DFT results

Formula, Symmetry, Method, Volume [A^3/atom]
ordered Ba₀.₅Sr₀.₅HfO₃, #121, PBEsol, 13.9
NbMoRh6, P-6m2, SevenNet-0 (machine-learned potential), 14.7